Calculated properties

Crystal; Space group; System; Method; Remark; Result
indium arsenide; Immm; -; PBE+SOC; -; electronic DOS in a window of about ±0.4 eV centered on the Fermi energy 0.501 states/eV per atom
BaMgF4; Pmn21; -; PET-MAD-S 1.6 (machine-learned potential); doubtful: it relaxed to a cell whose proportions differ from the given one's by over 8%; heat of formation -3.84 eV atom⁻¹
gallium aluminum antimonide (Ga₂AlSb₃); I4̄m2; -1% biaxial strain in the (001) plane; DFT (PBEsol); -; "length of lattice vector a 4.300 Å; unit cell dimension c 18.51 Å; crystallographic density Dx 5.161 g/cm³; mean nearest-neighbour (NN) spacing 2.643 Å; d_min(Ga–first shell) 2.639 Å; maximum first-shell bond length around gallium 2.642 Å"
PdNi3Si4; Pm; -; PET-OMat-S (machine-learned potential); -; volume 12.9 Å3/atom